Q: What does r²SCAN-L give for ordered In$_{0.6}$Al$_{0.4}$Sb$_{0.6}$As$_{0.4}$ (#8) (+2% biaxial strain in the (001) plane)?
A: The calculated band gap is 0.33 eV.

Q: What does DSH give for C$_{16}$H$_4$Cl$_4$N$_4$ (#2) (at 4 GPa)?
A: The calculated band gap is 2.77 eV.